DFT results

Nb2SSe3 (P-3m1, no. 164) by GFN1-xTB (tight binding) (remark: without LO-TO splitting) → top zone-centre optical mode 325 cm^-1
NaGaS2 (I4/mcm) by PET-OMat-S (machine-learned potential) (remark: without LO-TO splitting) → top zone-centre optical mode 374 cm^-1